First-principles data

Crystal & Symmetry & System & Method & Result \\
\hline
hcp Ag & P63/mmc & +1% uniaxial strain along [0001], other dimensions held & EAM (force field) & min. optical phonon freq. at Γ (imag. as negative) 59.35 1/cm \\
beta-germanium nitride & - & initial symmetry P63/m & PBEsol & min. optical phonon freq. at Γ (imag. as negative) 105.5 1/cm; average ε$_{∞}$ 5.122 \\
ThCo$_{2}$ & Fd$\bar{3}$m & - & SevenNet-0 (machine-learned potential) & min. optical phonon freq. at Γ (imag. as negative) 77.38 1/cm \\
GaS & - & sheet & PBEsol & min. optical phonon freq. at Γ (imag. as negative) 68.86 1/cm \\
Y$_{2}$Al$_{5}$GaN$_{8}$ & P4/mmm & - & PET-OMat-S (machine-learned potential) & min. optical phonon freq. at Γ (imag. as negative) -243.4 1/cm \\
In7As6Sb & I-4m2 & - & PET-OMAD-S (machine-learned potential) & min. optical phonon freq. at Γ (imag. as negative) 31.31 1/cm \\
LaRhSi$_{3}$ & I4mm & sheared by +1.2% between the [100] and [001] axes & r²SCAN & min. optical phonon freq. at Γ (imag. as negative) 128.3 1/cm \\
FePtNi$_{6}$ & Fm$\bar{3}$m & - & EAM (force field) & min. optical phonon freq. at Γ (imag. as negative) 90.13 1/cm \\